Calculated properties

Compound & Space group & System & Functional & Remark & Average DOS within approximately ±0.2 eV of the Fermi level [states/eV per atom] \\
\hline
rock salt CHf & Fm3̄m & - & r²SCAN & - & 0.121 \\
collapsed tetragonal As₂CaFe₂ & I4/mmm & (100) surface plane, thickness t = 5.9 Å & PBEsol & doubtful & 1.140 \\
PtS₃SeTa & Pm & - & PBE+D3(BJ) & - & 0.559 \\
PdAuSn2 & P-3m1 & (11-20) surface, 8.5 Å film & PBE & - & 0.649 \\